Task: estimate the HSEsol result for the (001) surface of galena (PbS) (space group Fm-3m) (5.9 Å film).
Answer: ionization potential 4.86 eV
As measured, PbS (Fm-3m) has an ionisation energy of 5 eV (photoemission threshold).

Task: estimate the GGA-PBE result for the (111) surface of K2S (space group Fm-3m) (12.9 Å film).
Answer: ionization potential 3.20 eV

Task: estimate the MS2 result for a nanosheet of ReVSe2S2 (remark: doubtful).
Answer: ionization potential 5.50 eV

Task: estimate the GGA-PBEsol result for a (110)-oriented surface of tetragonal GaAgS2 (film 8.0 angstroms in thickness).
Answer: ionization potential 5.96 eV